Calculated properties

Q: What does r2SCAN give for HgLi₂Br₄ in #121 (pressure: 1.5 GPa)?
A: The lowest zone-center optical phonon frequency (negative if imaginary) is 42.64 1/cm, the ⟨ε∞⟩ is 3.553, the n_avg (long-wavelength limit, mean over directions) is 1.885 and the Δn (ne − no) is -0.023.

Q: What does PET-OMAD-S+D3(BJ) (machine-learned potential) give for Ga₂CaSe₄ in #111?
A: The lowest zone-center optical phonon frequency (negative if imaginary) is 37.70 1/cm.